Simulation summary

PBEsol on r2SCAN geometries predicts that an added Mo atom in a-Ta2O5 (charge +3, Fermi level at mid-gap, mean over cells' lowest sites) (remark: not checked against measurements; a learned potential made the glass) has a solution energy referenced to bulk Mo of -0.11 eV and an insertion energy relative to an isolated Mo atom of -7.23 eV.

CCSD(T)//ωB97X-D3(BJ) gives the SnF(OH) + F⁺ + 2e⁻ channel in the electron ionization of gas-phase SnF2(OH) (remark: not checked against measurements) a minimum energy thermochemically required for the reaction at 0 K of 20.00 eV.

DFT-PBEsol predicts that diffusion of the Mo self-interstitial along the coincidence interface of tetragonal MoSi2(110) with Ti(0001) (matched at 4:9 surface cells, rotated by 0.1°, Ti strained by 2.8% and 2.5%) (remark: the same calculation in r2SCAN missed its lab check; an idealized interface; metastable, as the host can rebuild around the defect) has a migration energy along [-111] of 0.70 eV, a migration activation energy in-plane, at right angles to [-111] of 0.70 eV, a lowest-direction migration energy relative to bulk of -0.53 eV and a migration barrier in the easiest direction minus the bulk's, plus the segregation energy of -6.44 eV.

harmonic transition-state theory on optB88-vdW//rev-vdW-DF2 gives the elementary step MoO2(CH3)Br* + H* → MoO2Br* + CH4* on Mo(321) (remark: the same calculation in rev-vdW-DF2 missed its lab check on barriers; only an estimate, as no saddle converged) a log10 of the forward rate coefficient in s⁻¹ per surface site at 200 °C, for unit coverages of the reactants of -1.9, a log10 of the forward rate coefficient in s⁻¹ per surface site at 300 °C, for unit coverages of the reactants of 0.7, a log10 of the forward rate coefficient in s⁻¹ per surface site at 400 °C, for unit coverages of the reactants of 2.5 and a log10 of the site-normalized backward rate constant in s⁻¹ at unit coverages, 300 °C of 1.0.